First-principles data

Calculations on BaCaGeS4 (P21/m) (-3% uniaxial strain along [100]) with N12-SX yield a theoretical smallest direct gap of 3.835 eV.
With HSE, we obtain for TaYCdSrO6 (F-43m) (using the SrMgYTaO6 cell parameters) a theoretical smallest direct gap of 3.675 eV and a hole mass (harmonic mean over directions) of 0.551 m_e.